Relaxed structures from a DFT study of a Si vacancy near the interface of ZrO2/SiO2 on Si(001)

They can include metastable forms and reference structures, such as a clean host or a free molecule. Learned potentials proposed many of the starting structures, and made any amorphous part.

A periodic cell (H8O260Si243Zr66), relaxed in HSE06:
577
Lattice="10.8885 10.8885 0 -10.8885 10.8885 0 1.0815 -0.3679 38.1182" pbc="T T T"
O -2.576 8.101 0.229
O -8.044 13.606 0.175
O 2.854 13.609 0.168
O -2.573 18.997 0.233
Si -1.434 9.255 0.287
Si -6.865 14.727 0.304
Si 4.032 14.731 0.299
Si -1.429 20.149 0.289
Si 1.587 1.716 0.433
Si 1.997 7.042 0.389
Si 4.097 9.38 0.445
Si 1.596 12.609 0.429
Si 2.001 17.931 0.39
Si -3.695 6.962 0.512
Si -6.792 9.379 0.451
Si -3.69 17.856 0.516
Si -1.719 3.563 0.634
Si -3.389 12.674 0.597
Si 7.502 12.675 0.589
Si -1.717 14.452 0.641
Si 0.234 8.135 1.565
Si -8.072 10.932 1.642
Si 2.823 10.936 1.638
Si 0.239 19.026 1.566
Si 3.014 5.449 1.734
Si -2.417 10.891 1.736
Si 8.471 10.899 1.736
Si -5.227 13.657 1.679
Si 5.668 13.661 1.673
Si 3.023 16.338 1.732
Si -2.593 5.371 1.817
Si -5.263 8.178 1.766
Si 5.626 8.186 1.766
Si -2.586 16.266 1.821
Si 0.09 2.75 1.871
Si 0.1 13.638 1.868
Si -1.118 6.779 3.007
Si -9.372 9.525 3.022
Si 1.518 9.527 3.01
Si -6.631 12.256 2.997
Si 4.267 12.264 2.991
Si -1.109 17.677 3.014
Si 1.543 4.149 3.083
Si -6.555 6.787 3.148
Si 4.327 6.795 3.141
Si -3.866 9.556 3.066
Si 7.022 9.568 3.066
Si 1.556 15.037 3.081
Si -1.121 1.289 3.215
Si -3.976 4.096 3.18
Si -1.11 12.17 3.205
Si -3.976 14.988 3.173
Si -2.498 8.143 4.386
Si -7.987 8.178 4.404
Si 2.896 8.187 4.4
Si -5.274 10.9 4.397
Si 5.619 10.917 4.402
Si -7.979 13.618 4.391
Si -2.548 13.586 4.444
Si 2.927 13.622 4.392
Si -2.494 19.05 4.385
Si -2.556 2.702 4.468
Si 0.19 5.478 4.455
Si 5.627 5.461 4.547
Si -10.65 10.83 4.514
Si 0.249 10.824 4.509
Si 0.208 16.369 4.451
Si -5.255 5.453 4.562
Si 1.586 1.366 5.806
Si -1.175 4.089 5.803
Si 4.231 4.075 5.807
Si -3.842 6.82 5.835
Si 1.539 6.843 5.785
Si 7.042 6.833 5.809
Si -6.616 9.53 5.78
Si -1.163 9.476 5.797
Si 4.268 9.55 5.77
Si -3.918 12.238 5.781
Si 1.607 12.249 5.794
Si 6.963 12.246 5.814
Si -1.163 14.971 5.776
Si 4.241 14.959 5.832
Si 1.558 17.722 5.8
Si -1.17 20.382 5.816
Si 2.876 5.466 7.127
Si 5.644 8.199 7.134
Si -2.539 10.859 7.104
Si 8.346 10.877 7.147
Si -5.268 13.606 7.13
Si 0.216 13.607 7.126
Si 0.193 2.722 7.158
Si -2.507 5.443 7.212
Si -5.245 8.178 7.163
Si 0.189 8.155 7.188
Si -7.956 10.895 7.171
Si 2.94 10.903 7.188
Si 5.616 13.607 7.183
Si -2.508 16.331 7.158
Si 2.897 16.352 7.163
Si 0.195 19.043 7.178
Si -1.162 12.215 8.434
Si -1.19 1.356 8.51
Si -3.908 4.071 8.541
Si 1.541 4.118 8.506
Si -6.615 6.806 8.527
Si 4.25 6.827 8.453
Si -9.335 9.524 8.52
Si -3.871 9.537 8.514
Si 1.552 9.528 8.524
Si 6.998 9.537 8.529
Si -6.59 12.261 8.52
Si -3.904 14.96 8.476
Si 1.547 14.986 8.51
Si -1.162 17.688 8.536
Si -1.151 6.815 8.583
Si 4.288 12.258 8.576
Si 2.94 2.775 9.833
Si 5.596 5.458 9.782
Si -2.531 13.55 9.777
Si 0.213 5.447 9.928
Si -7.963 8.183 9.896
Si -2.537 8.192 9.922
Si 2.931 8.172 9.873
Si 8.351 8.157 9.887
Si -5.216 10.907 9.864
Si 0.151 10.872 9.852
Si 5.672 10.895 9.92
Si 11.045 10.86 9.86
Si 8.328 13.579 9.902
Si 2.917 13.665 9.895
Si 0.192 16.33 9.886
Si 5.625 16.33 9.901
Si 1.562 1.381 11.091
Si 1.512 12.266 11.142
Si -1.227 14.921 11.133
Si -1.219 4.091 11.219
Si 4.315 4.128 11.224
Si 6.928 6.775 11.171
Si -6.543 9.545 11.221
Si 4.321 9.507 11.236
Si -3.849 12.251 11.236
Si 1.547 17.701 11.247
Si -3.921 6.819 11.252
Si 1.605 6.818 11.276
Si 9.676 9.524 11.281
Si -1.2 9.569 11.311
Si 7.009 12.221 11.35
Si 4.288 14.995 11.319
Si 0.168 2.665 12.441
Si -7.879 11.029 12.429
Si 2.929 10.951 12.444
Si -2.787 16.09 12.427
Si 0.11 13.568 12.492
Si -5.005 13.828 12.521
Si -2.572 5.462 12.605
Si 5.658 8.118 12.635
Si 0.204 8.18 12.603
Si 0.124 19.005 12.599
Si 3.02 5.5 12.651
Si -5.22 8.193 12.664
Si -2.585 10.911 12.735
Si 5.65 13.609 12.706
Si 2.937 16.422 12.651
Si 8.319 10.803 12.762
Si 1.531 4.051 13.717
Si -9.256 9.608 13.724
Si 1.617 9.608 13.804
Si 1.486 14.961 13.754
Si -1.394 17.549 13.845
Si 9.778 12.23 13.935
Si -6.466 12.363 13.893
Si -1.179 6.825 13.951
Si 4.243 12.184 13.966
Si -1.301 12.411 14.023
Si 4.445 6.756 14.141
Si -6.661 6.957 14.093
Si 6.987 15.017 14.065
Si 6.969 9.37 14.182
Si -3.9 9.508 14.172
Si 0.578 0.229 15.135
Si 2.681 2.555 15.053
Si 0.039 5.19 15.074
Si 2.586 13.419 15.098
Si -0.039 16.116 15.067
Si -2.172 2.975 15.214
Si 3.291 8.698 15.242
Si -7.646 8.844 15.229
Si 5.08 10.357 15.238
Si -5.802 10.484 15.216
Si 0.453 11.142 15.208
O -3.664 15.252 15.221
Si -5.055 5.789 15.353
Si -2.4 14.161 15.37
O 1.678 1.363 15.548
Si 6.361 5.779 15.475
Si 8.023 7.58 15.476
Si -2.659 7.866 15.497
O 1.494 12.325 15.62
O -1.049 4.09 15.674
O -3.845 6.792 15.786
O -1.085 15.043 15.778
H 0.71 16.879 16.093
H 0.817 5.816 16.165
O 3.068 3.358 16.412
O 3.041 14.207 16.443
O 0.276 21.228 16.545
O 0.302 10.284 16.603
H 5.377 10.768 16.641
H -5.521 10.887 16.624
O 8.19 13.09 16.555
O -2.811 13.201 16.614
O 2.483 8.659 16.705
O 2.443 19.623 16.693
O 5.128 16.31 16.775
O 5.529 5.604 16.874
O -1.991 8.107 16.989
O -2.174 18.739 16.979
Si 1.219 20.327 17.524
Si 1.286 9.385 17.553
O 6.505 14.46 17.934
Si 2.619 3.461 17.961
O -0.846 5.95 18.043
Si 2.601 14.27 17.997
O 1.096 4.052 18.099
Si 7.889 13.628 18.05
O 1.091 14.887 18.137
O -0.804 16.804 18.1
O 0.213 19.221 18.149
Si 5.395 4.76 18.24
Si -1.102 7.538 18.235
O 0.333 8.278 18.242
Si -3.025 13.633 18.158
O -4.413 14.457 18.204
Si 5.333 15.543 18.173
Si -1.166 18.374 18.218
O -1.635 3.505 18.515
O 2.69 1.998 18.631
O 3.851 4.357 18.563
O 2.661 12.793 18.619
O -1.636 14.369 18.599
Si -0.367 4.532 18.68
O -8.992 10.342 18.688
O 1.977 10.271 18.717
O 3.85 15.082 18.665
Si -0.352 15.384 18.737
O -3.357 12.351 19.045
O 7.493 12.433 19.04
O -4.946 5.567 19.364
O 5.923 5.678 19.458
Si -8.831 11.716 19.541
Si 2.064 11.647 19.569
O -1.853 7.785 19.68
O -1.886 18.647 19.677
O 0.569 1.336 19.959
O 6.673 10.122 20.05
O 0.562 12.136 19.963
O -4.224 10.089 20.069
O -0.16 4.746 20.26
Si 7.554 11.472 20.325
O -0.129 15.612 20.311
Si -3.333 11.428 20.353
O 9.144 11.169 20.518
O -1.75 11.121 20.582
Si -4.505 5.201 20.881
O -7.953 11.5 20.878
O 2.94 11.478 20.912
Si -4.501 16.112 20.942
Si -0.481 1.057 21.13
O -3.057 4.558 21.154
Si -0.479 11.913 21.154
O -3.055 15.454 21.177
Si -1.679 8.014 21.282
Si -1.684 18.893 21.277
Zr -4.906 8.811 21.389
Zr 5.998 8.832 21.371
O -5.589 15.054 21.544
O 5.292 15.058 21.525
O -4.522 6.668 21.585
O -0.504 19.845 21.647
O 6.371 6.679 21.667
O -0.502 8.956 21.68
O -3.813 12.113 21.726
O 7.089 12.125 21.72
O 3.277 5.775 21.776
O 3.263 16.659 21.773
Zr -1.155 4.488 21.882
Zr -1.157 15.365 21.913
O -0.85 2.428 21.973
O -6.751 8.244 21.967
O 4.163 8.247 21.991
O -0.843 13.3 21.976
O -1.559 6.602 22.127
O -3.024 8.583 22.095
O 7.869 8.599 22.09
O -1.561 17.494 22.142
O 2.862 3.17 22.236
O 2.862 14.053 22.246
Si 3.906 4.381 22.298
O 1.57 7.697 22.261
Si 3.904 15.267 22.29
O 1.553 18.578 22.261
O 0.181 0.297 22.403
O 0.201 11.181 22.433
Si 3.038 7.198 22.487
Si 3.023 18.083 22.481
O -5.507 10.293 22.669
O 5.411 10.286 22.667
Zr -7.747 11.933 22.802
Zr 3.14 11.933 22.832
O 0.405 4.815 23.235
Zr 0.709 9.234 23.22
Zr 0.695 20.126 23.203
O 0.402 15.702 23.255
Zr -3.298 6.651 23.411
O -8.298 9.98 23.359
O 2.605 9.972 23.378
Zr -3.293 17.549 23.446
Zr -4.304 11.761 23.621
Zr 6.594 11.767 23.616
O -6.014 12.827 23.673
O 4.884 12.829 23.674
O 1.618 1.827 23.815
O 1.617 12.72 23.836
O 3.866 4.596 23.95
O -4.41 5.038 23.946
O 3.868 15.49 23.943
Zr -0.444 1.556 24.045
O -2.023 4.893 24.023
O -2.023 15.79 24.045
O -4.407 15.924 23.959
O -4.999 7.635 24.138
Zr -0.443 12.443 24.064
O -2.465 12.905 24.109
O 8.424 12.901 24.105
O 3.354 18.11 24.146
O 3.361 7.214 24.153
O 5.899 7.633 24.195
Zr -6.452 9.226 24.241
Zr 4.456 9.217 24.244
Zr 1.857 3.839 24.256
Zr 1.863 14.731 24.267
Zr -0.456 6.039 24.834
O 0.586 7.845 24.785
O 10.646 10.634 24.84
O 0.59 18.738 24.781
O -2.155 7.46 24.878
O -0.241 10.632 24.854
Zr -0.451 16.933 24.85
O -2.141 18.364 24.901
O -4.648 10.173 24.99
O 6.246 10.181 24.993
Zr 5.042 5.941 25.119
Zr 7.523 14.527 25.146
Zr 5.043 16.838 25.105
O -7.167 11.2 25.206
O 3.725 11.213 25.205
Zr -3.369 14.524 25.157
O 0.122 3.08 25.353
O 0.123 13.971 25.367
O 1.385 5.49 25.563
O -4.31 12.589 25.626
O 6.585 12.594 25.628
O 1.389 16.382 25.573
Zr -6.352 13.09 25.819
Zr 4.546 13.094 25.826
O 2.717 3.029 25.998
O 2.724 13.92 26.006
Zr 2.149 7.322 26.144
O -7.169 8.771 26.149
O 3.716 8.774 26.147
O -5.293 14.909 26.071
O 5.601 14.919 26.06
Zr 2.152 18.215 26.143
O -4.181 6.291 26.455
O 6.718 6.276 26.467
O 3.761 6.038 26.648
O -2.278 9.778 26.635
O 8.616 9.782 26.645
O 3.766 16.928 26.641
O -1.097 6.016 26.711
O -1.094 16.901 26.726
Zr -2.577 7.597 26.889
Zr 8.313 7.597 26.906
Zr -0.358 10.43 26.921
Zr 10.535 10.44 26.913
Zr -4.071 10.665 26.872
Zr 6.822 10.667 26.873
O 1.484 0.795 27.004
O -2.887 3.766 27.045
O 1.295 9.138 27.016
Zr -7.849 10.475 27.045
Zr 3.039 10.476 27.041
O 1.482 11.681 27.007
O 1.292 20.028 27.015
O -2.889 14.646 27.055
O -0.942 1.478 27.17
O -0.946 12.359 27.172
Zr 0.948 2.739 27.262
Zr 0.948 13.623 27.27
O -6.169 11.799 27.47
O 4.725 11.795 27.47
O -4.388 8.849 27.703
O 6.506 8.847 27.703
Zr -4.378 4.926 28.021
Zr -4.374 15.81 28.036
O -0.899 7.958 28.137
O 1.902 6.879 28.196
O 1.909 17.773 28.196
O -0.904 18.839 28.154
O -0.486 3.939 28.331
O -3.617 12.037 28.31
O 7.274 12.042 28.309
O -0.488 14.82 28.34
O 2.262 3.769 28.455
Zr 8.901 13.392 28.546
O 2.259 14.66 28.459
Zr 3.371 5.477 28.647
Zr -1.988 13.384 28.55
O -5.966 14.576 28.619
O 4.924 14.572 28.601
Zr 3.37 16.367 28.642
O -2.848 6.195 28.675
O -2.849 17.077 28.692
Zr -0.917 5.888 28.881
Zr -0.918 16.768 28.895
O -5.672 6.405 28.99
O 5.215 6.407 28.993
O -8.084 9.693 29.027
O 2.808 9.693 29.026
O -0.256 10.347 29.021
O 10.634 10.348 29.014
Zr 0.845 8.529 29.132
Zr 0.842 19.417 29.132
Zr -5.278 12.777 29.354
Zr 5.612 12.78 29.35
O 0.894 1.89 29.531
Zr -5.099 8.339 29.546
Zr 5.788 8.341 29.547
O 0.897 12.775 29.533
O -3.579 14.351 29.569
O 7.309 14.358 29.562
O -5.473 10.505 29.812
O 5.417 10.504 29.811
O -7.155 12.408 30.04
O 3.736 12.409 30.038
O 0.165 6.97 30.264
O 0.174 17.852 30.268
Zr 2.347 2.971 30.361
O -1.639 12.748 30.442
O 9.247 12.751 30.435
Zr 2.349 13.86 30.363
O 2.871 5.114 30.525
O 2.88 16.001 30.524
O -3.495 8.233 30.553
O 7.394 8.233 30.552
Zr -7.269 10.371 30.682
Zr 3.621 10.372 30.681
Zr 0.004 11.38 30.756
Zr 10.89 11.38 30.75
O -1.327 4.639 30.936
O -1.328 15.528 30.94
O 0.93 9.375 31.047
O 0.924 20.263 31.045
O -6.439 8.498 31.076
O 4.449 8.499 31.077
O -5.03 13.384 31.424
O 5.857 13.389 31.419
Zr -2.96 14.139 31.576
Zr 7.928 14.142 31.57
O 1.954 0.875 31.775
O 1.956 11.765 31.776
O 1.073 3.691 31.857
O 1.074 14.584 31.856
Si -3.169 8.426 32.121
Si 7.719 8.426 32.121
O 3.532 3.407 32.224
Si -0.293 4.504 32.156
O 3.531 14.294 32.226
Si -0.293 15.394 32.16
O -3.805 4.942 32.265
Zr 0.281 7.897 32.327
O -3.805 15.828 32.272
Zr 0.282 18.786 32.328
O 2.431 7.225 32.437
O -1.706 7.875 32.38
O 2.431 18.114 32.437
O -1.705 18.764 32.379
O -3.422 9.968 32.507
O 7.465 9.969 32.504
O -1.003 10.98 32.459
O 9.883 10.984 32.454
Zr 2.533 5.195 32.642
Zr 2.534 16.085 32.642
Si -6.051 13.494 32.69
Si 4.84 13.496 32.688
O 0.358 5.836 32.781
O -3.052 12.61 32.818
O 7.834 12.612 32.812
O 0.358 16.725 32.786
O -4.357 7.6 32.946
O 6.534 7.6 32.946
O -7.686 9.854 32.878
O 3.206 9.856 32.878
Si -2.469 11.144 33.114
Si 8.417 11.147 33.109
O -6.637 12.02 33.062
O 4.257 12.021 33.06
O 4.756 5.964 33.159
Zr -6.809 7.977 33.159
Zr 4.079 7.976 33.158
Si -8.146 11.379 33.163
Si 2.747 11.381 33.163
O 4.755 16.852 33.156
O -1.087 3.61 33.286
Si -4.49 5.953 33.287
Si 6.4 5.954 33.29
O -1.086 14.497 33.289
O -5.457 14.194 34.038
O 5.436 14.197 34.034
O 0.298 8.72 34.132
O 0.299 19.611 34.133
O 1.922 0.793 34.486
O 1.926 11.685 34.485
O 2.435 5.228 34.6
O 2.437 16.118 34.6
O -3.683 5.842 34.698
O -2.614 10.966 34.736
O 8.272 10.968 34.731
O -3.682 16.733 34.702
Si -0.885 3.444 34.938
Si -0.884 14.333 34.941
O 3.419 7.631 35.009
O 3.422 18.519 35.01
O 0.635 2.886 35.296
O 0.636 13.776 35.297
O -1.625 7.46 35.445
O -1.622 18.35 35.448
O 3.493 2.522 35.529
O -1.247 4.909 35.505
O -2.076 13.395 35.457
O 3.495 13.416 35.526
O 8.811 13.395 35.455
O -1.247 15.798 35.506
Si 1.963 1.942 35.638
Si 2.445 6.47 35.633
Si -0.137 8.139 35.565
Si 1.967 12.834 35.637
Si -5.772 13.673 35.565
Si 5.119 13.677 35.561
Si 2.447 17.359 35.634
Si -0.134 19.03 35.567
Si -2.398 6.056 35.676
O -4.673 12.461 35.705
O 6.215 12.462 35.702
Si -2.396 16.947 35.679
Si -3.062 12.137 35.754
Si 7.825 12.137 35.75
O 0.942 6.994 35.925
O 0.945 17.885 35.926
O -0.092 9.212 36.812
O -5.456 14.667 36.821
O 5.438 14.672 36.815
O -0.088 20.104 36.814
O 1.877 1.237 37.095
O 2.869 5.898 37.093
O 1.884 12.128 37.092
O 2.87 16.786 37.095
O -3.033 5.997 37.168
O -3.028 16.889 37.173
O -2.733 11.68 37.257
O 8.153 11.677 37.253
H -0.157 3.622 37.424
H -5.061 9.588 37.362
H 5.823 9.582 37.351
H -0.162 14.504 37.427
O -6.794 7.884 38.089
O 4.091 7.884 38.094
